First-principles data

- α-cristobalite SiO2(101) with a single-silanol density of 4.9 nm⁻², band of the N-C stretch of CH3 bonded to N (mixed with the skeletal bend at Hf bonded to three N and two O; N-C stretch of CH2 bonded to C and N; one mode per cell) at the reacting site after the step O-H* + Hf(NEtMe)4 → O-Hf(NEtMe)3* + HNEtMe, 1.6 nm² per periodic cell: r²SCAN+rVV10 (remark: such values missed their lab check in r2SCAN+rVV10; the product may have lower forms) harmonic wavenumber 1149 cm-1
- clean amorphous Al2O3, reaction MoOCl4 → MoOCl3* + Cl*, A = 1.11 nm², P = 10 Pa: transition-state theory on r²SCAN+rVV10 (remark: this method missed its lab check on sticking probabilities; one patch of a glass that a learned potential made; the adsorbed molecule has a nearly broken bond) log10 of the net rate per site in s⁻¹, ignoring competing reactions (150 °C) 1.6, log10 of the net rate per site in s⁻¹, ignoring competing reactions (250 °C) 3.6, log10 of the net rate per site in s⁻¹, ignoring competing reactions (350 °C) 4.1, log10 of the net rate per site in s⁻¹, ignoring competing reactions (450 °C) 4.1
- freestanding (110)-oriented ZrO2 thin film 8 cation layers thick, cut from the ferroelectric orthorhombic Pca2_1 phase, bulk P along [001], NH-substituted surfaces (3 O replaced per 37 Å² on each): r²SCAN+rVV10 (remark: the same calculation in HSE06 missed its lab check; sensitive to the arrangement of H; the k-mesh can miss a band edge) ionisation energy (from the bulk band edge, face with the higher vacuum level) 6.05 eV, ionisation energy (from the bulk band edge, face with the lower vacuum level) 5.60 eV
- clean tungsten (110) surface, (cyclopentadienyl)tris(dimethylamido)hafnium adsorbed on a full inhibitor layer of butylphosphonic acid (bound by BuPO3H2 → PC4H10O3* + ½ H2; 5.4 per nm²), less one molecule per cell,, in-plane cell area 1.48 nm²: optB88-vdW//r²SCAN+rVV10 (remark: not checked against measurements; the reference layer relaxed to a lower form) molecular adsorption energy (negative if bound) -0.80 eV
- amorphous oxide with a metal composition of In:Ga:Zn = 2:1:1, O atom (bonded to 2 In and 1 Ga; 2.81 Å from the defect) at interstitial H (charge +1; as a hydroxyl; nearest metals Ga at 2.4 Å, In at 2.7 Å, In at 2.8 Å, Ga at 2.9 Å and Zn at 3.0 Å): DFT (r2SCAN) (remark: such values missed their lab check; a learned potential made the glass) quadrupole coupling C_Q of ¹⁷O 5.02 MHz, field-gradient asymmetry η 0.87
- SiMe2(NMe2)2 adsorbed on bare monoclinic HfO2(-111), coverage 0.76 per nm², intact: rev-vdW-DF2//r²SCAN+rVV10 (remark: not checked against measurements; at best metastable, as a reacted form is lower in r2SCAN+rVV10) adsorption energy (negative if bound) -1.48 eV
- Cl⁻ formation from gaseous WF2Cl3 by electron-induced ion-pair dissociation, leaving WF2Cl2⁺: CCSD(T)//ωB97X-D3(BJ) (remark: not checked against measurements) thermochemical threshold energy at 0 K 8.03 eV
- MoI2 [Cmce]: rev-vdW-DF2 (remark: not checked against measurements) harmonic enthalpy of formation at 298 K (from solid Mo and I2 gas at 1 bar) -0.606 eV/atom
- amorphous InGaZnO4, O atom (bonded to 2 In, 1 Ga and 1 Zn; 2.82 Å from the defect) at interstitial H (charge -1; as a hydroxyl; nearest metals Zn at 2.2 Å, Zn at 2.3 Å, Ga at 2.4 Å, In at 2.7 Å and In at 3.0 Å): LAK on r²SCAN geometries (remark: such values missed their lab check; a learned potential made the glass; it may ionize in a larger cell; metals trap two of the electrons, and in HSE06 such forms are almost never as stable as charge +1; includes a lasting rearrangement of the glass) quadrupole coupling C_Q of ¹⁷O 3.39 MHz
- gas-phase dissociation BH2(OSiMe3) → BH(OSiMe3) + H: r²SCAN-D4//ωB97X-D3(BJ) (remark: not checked against measurements) bond dissociation energy at 0 K 4.13 eV
- CC(C)NH2/Co(0001): optB88-vdW//rev-vdW-DF2 (remark: the same calculation in rev-vdW-DF2 missed its lab check) formation energy (against CH4(g), NH3(g) and H2(g)) 4.33 eV
- polar orthorhombic (Pca21) HfO2 with uncompensated vacancies on 6.25% of the O sites, stress-free, Hf32O60 cell, uniform polarization reversal with the polar and spacer layers swapping roles: r²SCAN+rVV10 mean travel of the anions relative to the cations 0.577 Å, effective charge of an anion over its travel -2.06 e
- Si at the (10-13)[1-210] symmetric tilt grain boundary in hcp Ru, substituting for Ru, 2.25 solute atoms per nm²: LAK + Landauer transport (remark: the same calculation in r2SCAN missed its lab check on pure metals' clean boundaries; may not be converged) specific resistance added to the clean boundary's 0.152 fΩ m², specific resistance 0.470 fΩ m², mean electron reflection probability 45.3 %, Landauer conductance per area 0.9639 ×10¹⁵ S/m²
- RuAl(110) with a terrace F coverage of 4.0 nm⁻², etch step *AlF + *F → AlF2(g) (the Al is an adatom, and takes F from the terrace), 1.00 nm² slab cell: r²SCAN+rVV10 (remark: not checked against measurements; its electronic state is in doubt; r2SCAN+rVV10's magnetism here may be an artefact) reaction energy (to the adsorbed products, before desorption) -0.44 eV
- Ge(100)-(2×1), with one H on each dimer atom, GeCl4 adsorbed, 1.28 nm² cell, gas at 10 Pa: transition-state theory on HSE06-D3(BJ)//r²SCAN+rVV10 (remark: not checked against measurements) log10 of the equilibrium fractional coverage by the intact molecule, ignoring reactions (250 °C) -7.5
- SiMe4 adsorbed on hydroxylated rutile SnO2(110), with 4.7 terminal OH and 4.7 bridging OH per nm², molecularly adsorbed at 0.78 per nm²: r²SCAN+rVV10 (remark: not checked against measurements; depends on the slab's thickness) adsorption energy (negative if bound) -0.43 eV
- interstitial C at the coincidence interface of B20 CoSi(001) with O-terminated α-quartz SiO2(0001), 1.54 nm² of interface per solute atom, surface cell ratio 8:7, relative rotation 0°, residual SiO2 strain 2.9% / 1.8%: DFT-PBEsol (remark: the same calculation in r2SCAN missed its lab check; an idealized interface, with no sites tried inside the SiO2; the partner has distorted; the host has moments that may be an artifact; the interface was relaxed in a higher electronic state; the fracture surfaces are metastable; the conductor would break within itself first; the bare oxygen-rich face may have a lower form) Rice-Wang change in the work of separation per solute atom (negative if embrittling) (solute on the CoSi fracture surface) 0.41 eV
- Mo(NH)Cl3* dissociation to MoNCl3* and H* on the Mo/N termination of β-Mo2N(001): harmonic transition-state theory on r²SCAN+rVV10//rev-vdW-DF2 (remark: the same calculation in rev-vdW-DF2 missed its lab check on barriers) log10 of the backward rate constant in s⁻¹ (300 °C, per site at unit coverages) 2.5
- dissociation of adsorbed SiBr3Cl into SiBr3* and Cl* on Si-terminated t-MoSi2(112) (tetragonal): r²SCAN+rVV10//rev-vdW-DF2 (remark: not checked against measurements) reaction energy (each species adsorbed separately) -1.62 eV
- amorphous SiOCN with 11% H (modelled as Si40O40N18C10H14), reaction Si-N + H2O → Si-OH + H-N of one molecule with one Si-N bond, at the bond with the lowest transition state found: rev-vdW-DF2 on r²SCAN+rVV10 geometries (remark: barely checked against measurements; the glass is a bond-switching model; probably about 0.2 eV too low, to judge by coupled cluster on molecules; the attacked bond doesn't fully break) activation barrier (from the molecule's lowest state beside the bond) 0.79 eV
- gaseous MoCl4(OiPr)⁻, triplet, anion of: tetrachloro(isopropoxo)molybdenum: ωB97X-D3(BJ) highest Hirshfeld spin population on one Cl atom 0.10, Hirshfeld spin population on the isopropoxo ligand 0.06
- the gas-phase reaction Ru(CO)4 → Ru(CO)3 + CO: a collision-limit estimate on r²SCAN-D4//PBE0-D3(BJ) with Lindemann falloff (remark: not checked against measurements) log10 of an upper bound on the rate constant in s⁻¹ (300 °C, in 100 Pa of N2) 0.7
- aqueous conversion of [CeCl(OH)(H2O)6]²⁺ (dodecahedral, singlet) to [CeCl(OH)(H2O)7]²⁺ (capped square antiprismatic, singlet), any H2O consumed or released counted as liquid water: PBE0-D3(BJ)/SMD//B3LYP-D4 with no outer waters (remark: not checked against measurements) standard Gibbs energy change at 25 °C 19.5 kJ/mol
- amorphous oxide with a metal composition of In:Ga:Zn = 2:1:2, O atom (bonded to 3 In and 1 Ga at 1.92 to 2.45 Å), non-defective cell, melt-quench realization 1: HSE06 on r²SCAN geometries (remark: such values missed their lab check; a learned potential made the glass) quadrupole coupling C_Q of ¹⁷O 3.24 MHz
- β-Ga2O3(001) slab in vacuum (6 cation layers, bulk space group C2/m), indexed using lattice parameters 12.2, 3.0 and 5.8 Å, 2×1 simulation cell, 1 H2O per 37 Å² added to each of the two surfaces: LDA on r²SCAN+rVV10 geometries (remark: not checked against measurements; sensitive to the arrangement of H) magnitude of the difference between its faces' vacuum levels 0.00 eV
- H/Si(001)-(2×1) (fully covered apart from the reacting sites), band of the bend of SiH bonded to Cl and two Si (the lower in wavenumber of 2 such; one mode per cell) at the reacting site before the step Cl* + H* → HCl(g) (with both atoms from the first of two neighbouring top atoms that aren't dimerised (SiH-Cl and GeH-H); each site atom also has an outer H), 2.4 nm² per periodic cell: DFT-PBEsol (remark: not checked against measurements; rough, from few k-points) infrared intensity (per cell, summed over both in-plane directions) 640 km/mol
- gas-phase reaction Mo(CO)5 + Si(OH)(NH2)3 → MoH(OSi(NH2)3)(CO)5, second reactant: a molecular model of a silanol on nitride; surface modeled: silicon nitride: PW6B95-D3(BJ)//ωB97X-D3(BJ) (remark: not checked against measurements) activation enthalpy at 298 K (from separated reactants, singlet path) 85.1 kJ/mol
- amorphous In-Ga-Zn oxide (In:Ga:Zn = 2:3:1), O atom (bonded to 1 In, 1 Ga and 1 Zn; 2.97 Å from the defect) at an O vacancy (charge 0; the missing O was bonded to 2 In, 1 Ga and 1 Zn; nearest metals Ga at 1.6 Å, In at 1.7 Å, Zn at 2.1 Å, In at 2.5 Å and In at 3.5 Å): DFT (r2SCAN) (remark: not checked against measurements; a learned potential made the glass; with the core hole its sign may differ) initial-state O 1s binding-energy shift (relative to its element's mean in the defect-free film) -0.14 eV, initial-state O 1s binding-energy shift (relative to the same atom without the defect) -0.16 eV
- adsorbate-free Rh(111), O atom (bonded to C and Si, and to Rh of the surface; one of 3 alike) of intact adsorbed Si(OEt)4, at a coverage of 1.01/nm²: RPBE ΔSCF on r²SCAN+rVV10 geometries (remark: not checked against measurements; the hole is probably overscreened in this small cell) core-level O 1s binding-energy shift (relative to O bonded to C and Si in gaseous Si(OEt)4, after adding the adsorbate-free surface's work function) 0.27 eV
- (0001) face of beta-Si3N4 carrying 6.0 NH2 and 6.0 NH groups per square nanometer, etch step (*N)2(*NH)Si(OH) + HF(g) + H2O(g) → (*N)2SiF(OH)···*NH2 + H2O(g) (HF adding across the Si-N back bond (to *NH), with H2O as the proton's relay), A_cell = 1.50 nm²: rev-vdW-DF2//r²SCAN+rVV10 (remark: not checked against measurements; a better way to the gas may need less) desorption energy of the gaseous product 0.67 eV
- Rb–Nb pair (neutral atoms, isolated), lowest-energy electronic solution found: scalar-relativistic r²SCAN energy of the next electron configuration found above the lowest (0.3 Å apart) 0.59 eV, energy of the next electron configuration found above the lowest (0.5 Å apart) 0.58 eV, energy of the next electron configuration found above the lowest (0.6 Å apart) 0.84 eV, energy of the next electron configuration found above the lowest (0.7 Å apart) 0.73 eV, energy of the next electron configuration found above the lowest (0.8 Å apart) 0.14 eV, energy of the next electron configuration found above the lowest (0.9 Å apart) 0.16 eV
- interstitial Sn in amorphous Al2O3, charge q = +1, E_F − E_VBM = E_g/2, mean of the per-cell minimum-energy sites: DD-PBE0 on r²SCAN geometries (remark: not checked against measurements; a learned potential made the glass) solution energy (against a free Sn atom) -0.94 eV